DFT results

1. P4/mmm MnIr(110) on P-3m1 Nd2O2S(0001): r²SCAN+rVV10 with HSE06 band edges (remark: this method failed a lab check: a barrier's change between two metals on one substrate; 4f levels left out) electron barrier 1.51 eV, hole barrier 2.39 eV
2. NdHg(100) on top of orthorhombic BaTiO3(010): r²SCAN+rVV10 with HSE06 band edges (remark: this method failed a lab check: a barrier's change between two metals on one substrate; 4f levels left out) electron barrier 0.107 eV, hole barrier 3.41 eV
3. NiSb(0001) on top of YCuO2(10-10): r²SCAN+rVV10 with HSE06 band edges (remark: this method failed a lab check: a barrier's change between two metals on one substrate) electron barrier 1.99 eV, hole barrier 1.94 eV
4. TaN(10-10) (P-62m) on top of AlAsO4(0001): r²SCAN+rVV10 with HSE06 band edges (remark: this method failed a lab check: a barrier's change between two metals on one substrate) electron barrier 1.14 eV, hole barrier 5.09 eV
5. Au(110) on top of Sc2Si2O7(010): r²SCAN+rVV10 with HSE06 band edges (remark: this method failed a lab check: a barrier's change between two metals on one substrate) electron barrier 3.04 eV, hole barrier 3.34 eV
6. ZrO2(100) (polar orthorhombic hafnia type) covered by Ta(110): r²SCAN+rVV10 with HSE06 band edges electron barrier 1.28 eV
7. TaN(10-10) (P-6m2) on top of Y2SiO5(10-1): r²SCAN+rVV10 with HSE06 band edges (remark: this method failed a lab check: a barrier's change between two metals on one substrate) electron barrier 3.32 eV, hole barrier 3.24 eV
8. P63/mmc RhTe(10-10) on Pmc21 AlGaN2(100) [wurtzite (11-20)], fit 2: r²SCAN+rVV10 with HSE06 band edges (remark: this method failed a lab check: a barrier's change between two metals on one substrate) electron barrier 2.14 eV, hole barrier 2.25 eV
9. P63/mmc Sr(10-11) on F-43m TiPtGe(100): r²SCAN+rVV10 with HSE06 band edges (remark: this method failed a lab check: a barrier's change between two metals on one substrate) electron barrier 0.987 eV, hole barrier 0.517 eV
10. SiGe(110) with a Sr5Ge3 overlayer: r²SCAN with HSE06 band edges electron barrier 0.645 eV, hole barrier 0.389 eV
11. TaRu(101) on top of Cu2SiSe3(010): r²SCAN+rVV10 with HSE06 band edges (remark: this method failed a lab check: a barrier's change between two metals on one substrate) electron barrier 0.331 eV, hole barrier 1.08 eV
12. rock salt-type NaF(110) covered by W(110): r²SCAN+rVV10 with HSE06 band edges electron barrier 2.70 eV
13. Pb(100) on top of CuCl(100): r²SCAN+rVV10 with HSE06 band edges (remark: this method failed a lab check: a barrier's change between two metals on one substrate) electron barrier 1.35 eV, hole barrier 1.01 eV
14. rock salt-type LiF(001) covered by Na(110): r²SCAN+rVV10 with HSE06 band edges electron barrier 4.55 eV
15. ZrN(100) on top of LuVO4(110): r²SCAN+rVV10 with HSE06 band edges (remark: this method failed a lab check: a barrier's change between two metals on one substrate) electron barrier 0.439 eV, hole barrier 3.98 eV
16. AlP(001) with an Ag overlayer: r²SCAN with HSE06 band edges (remark: this method failed a lab check: a barrier's change between two contacts on one III–V crystal; this method failed a lab check: a barrier's change between two nitrides or other such compounds on Si or Ge) electron barrier 0.889 eV, hole barrier 1.37 eV
17. Mo2C(101) on top of CaAgP(0001): r²SCAN+rVV10 with HSE06 band edges (remark: this method failed a lab check: a barrier's change between two metals on one substrate) electron barrier -0.159 eV, hole barrier 0.301 eV
18. TaN(11-20) (P-62m) on top of cubic CuI(100): r²SCAN+rVV10 with HSE06 band edges (remark: this method failed a lab check: a barrier's change between two metals on one substrate) electron barrier 1.96 eV, hole barrier 0.591 eV
19. monolayer antimonene on HfN(100): r²SCAN+rVV10 with HSE06 band edges (remark: this method failed a lab check: a barrier's change between two contacts, against spectra) electron barrier 0.632 eV, hole barrier 0.837 eV
20. Os on BeTe(001): r²SCAN with HSE06 band edges (remark: this method failed a lab check: a barrier's change between two contacts on one III–V crystal; this method failed a lab check: a barrier's change between two nitrides or other such compounds on Si or Ge) electron barrier 2.20 eV, hole barrier 0.203 eV
21. Al(111) on top of Mg2GeO4(111), lattice match 2: r²SCAN+rVV10 with HSE06 band edges (remark: this method failed a lab check: a barrier's change between two metals on one substrate) electron barrier 2.15 eV, hole barrier 3.10 eV
22. K(110) on top of BAs(110): r²SCAN+rVV10 with HSE06 band edges (remark: this method failed a lab check: a barrier's change between two metals on one substrate) electron barrier 0.854 eV, hole barrier 0.901 eV
23. P63/mmc NbSe2(0001) on P42/mnm GeO2(100): r²SCAN+rVV10 with HSE06 band edges (remark: this method failed a lab check: a barrier's change between two metals on one substrate) electron barrier 0.118 eV, hole barrier 3.63 eV
24. TiN(100) on top of Si(110), lattice match 3: r²SCAN+rVV10 with HSE06 band edges (remark: this method failed a lab check: a barrier's change between two metals on one substrate) electron barrier 0.793 eV, hole barrier 0.323 eV [experimental value: TiN on Si: Schottky barrier for electrons 0.55 eV ((100) face, n-type, polycrystalline contact, I-V), Schottky barrier for holes 0.69 eV (p-type, as-deposited reactively sputtered TiN film)]